When vacancy-mediated Ni diffusion in zirconium boride (space group P6/mmm) (Zr-site substitutional–vacancy pair, vacancy also on the Zr site) is calculated with DFT-r2SCAN (remark: not checked against measurements; an upper bound; a lower path may be missing; activation energies built on it missed their lab check), the migration barrier within the (001) plane is 4.06 eV and the highest saddle-point energy for solute jumps, relative to the most stable solute–vacancy pair is 0.79 eV.